Computed values

Crystal	Space group	Case	Method	Remark	Result
Ca2O2BrCl2	C2/m	-	DFT-r2SCAN	-	DOS within ~0.4 eV of E$_F$ 0.343 states/eV per atom; highest phonon frequency at q = 0 for the cell used in the calculation 1074 cm^-1
Ag$_6$Ba$_2$PbSn	Amm2, No. 38	-	DFT-HSE06	-	DOS within ~0.4 eV of E$_F$ 0.336 states/eV per atom
AuCaLi	Cm, No. 8	-	optB86b-vdW	-	DOS within ~0.4 eV of E$_F$ 0.483 states/eV per atom
BiLaZr	P4/nmm, No. 129	-	r2SCAN+SOC	-	DOS within ~0.4 eV of E$_F$ 0.892 states/eV per atom
TaVCu6Zn4	I4/mmm	at 5 GPa	DFT-HSE06	-	DOS within ~0.4 eV of E$_F$ 0.343 states/eV per atom
AgSe$_2$Tl	C2/m, No. 12	-	DFT-HSE06	-	DOS within ~0.4 eV of E$_F$ 0.409 states/eV per atom
Ti4Co7Ni	P2/m	at 20 GPa	DFT-r2SCAN	-	DOS within ~0.4 eV of E$_F$ 1.185 states/eV per atom
As$_3$P	P$\bar{3}$m1, No. 164	-	optPBE-vdW	-	DOS within ~0.4 eV of E$_F$ 0.116 states/eV per atom; highest phonon frequency at q = 0 for the cell used in the calculation 361.7 cm^-1; mixing energy relative to P and As in the P$\bar{3}$m1 structure 18.89 meV atom⁻¹
BGaNSb	Cm, No. 8	-	DFT-r2SCAN	-	DOS within ~0.4 eV of E$_F$ 0.118 states/eV per atom
Ba3Fe2PbO9	P-3m1	-	mBEEF	not the ground state	DOS within ~0.4 eV of E$_F$ 0.125 states/eV per atom; spin polarization near E$_F$ 60.23 %; maximum atom-resolved spin moment 3.450 μ_B
ordered Sn$_{0.4}$Si$_{0.4}$Ge$_{0.2}$	R3m, No. 160	-	DFT-r2SCAN	-	DOS within ~0.4 eV of E$_F$ 0.046 states/eV per atom; highest phonon frequency at q = 0 for the cell used in the calculation 407.9 cm^-1; mixing energy relative to Sn$_2$Si$_3$ and Sn$_2$Ge$_3$ in the R3m structure 10.18 meV atom⁻¹
Ta2Ti3Ir	R-3m	-	DFT-HSE06	-	DOS within ~0.4 eV of E$_F$ 0.526 states/eV per atom
ZnAg3Zr4Bi4	I4mm	-	DFT (LDA)	-	DOS within ~0.4 eV of E$_F$ 0.787 states/eV per atom
As$_4$Hf$_3$	I$\bar{4}$3d, No. 220	-	DFT-r2SCAN	-	DOS within ~0.4 eV of E$_F$ 0.161 states/eV per atom
FN$_2$Rb$_2$	C2/m, No. 12	-	optPBE-vdW	-	DOS within ~0.4 eV of E$_F$ 0.449 states/eV per atom
In$_3$MgZr$_2$	P4/mmm, No. 123	-	DFT-PBEsol	-	DOS within ~0.4 eV of E$_F$ 0.569 states/eV per atom; highest phonon frequency at q = 0 for the cell used in the calculation 226.0 cm^-1
Au$_3$In	Pm$\bar{3}$m, No. 221	-	DFT-PBEsol	-	DOS within ~0.4 eV of E$_F$ 0.325 states/eV per atom; highest phonon frequency at q = 0 for the cell used in the calculation 147.1 cm^-1
Ti3MoN2	Imma	-	DFT-r2SCAN	-	DOS within ~0.4 eV of E$_F$ 0.622 states/eV per atom
Al$_2$Pt$_2$Rh	C2/m, No. 12	-	DFT-r2SCAN	-	DOS within ~0.4 eV of E$_F$ 0.219 states/eV per atom
BiZnZr	P4/nmm, No. 129	-	optPBE-vdW	-	DOS within ~0.4 eV of E$_F$ 0.513 states/eV per atom
SSnTe$_7$Zr$_3$	P3m1, No. 156	-	MS-PBEl	-	DOS within ~0.4 eV of E$_F$ 0.293 states/eV per atom
AgTi	P4/mmm, No. 123	-	DFT-HSE06	-	DOS within ~0.4 eV of E$_F$ 0.937 states/eV per atom; highest phonon frequency at q = 0 for the cell used in the calculation 273.2 cm^-1
BiSb$_3$Ti$_2$	Fmm2, No. 42	-	HISS	-	DOS within ~0.4 eV of E$_F$ 0.277 states/eV per atom
Mo$_2$S$_7$SeTa$_2$	P3m1, No. 156	-	DFT-r2SCAN	-	DOS within ~0.4 eV of E$_F$ 0.327 states/eV per atom